compound & space group & system & functional & remark & quadrupole coupling eQVzz/h of ⁹¹Zr [MHz] & net spin on the atom (in its Voronoi cell) [electrons] \\
\hline
monoclinic ZrO2 & P21/c, no. 14 & selenium incorporated on the oxygen sublattice, charge +3, spin 1/2, on the O site with 3 Zr at a mean 2.09 Å, about C1 symmetry, nucleus: Zr with 6 O at 2.03 to 2.33 Å and 1 Se at 2.98 Å, 2.98 Å from the atom with the most spin & DD-PBE0 on HSE06 geometries & this charge is never the stable one & -55.3 & 0.046 \\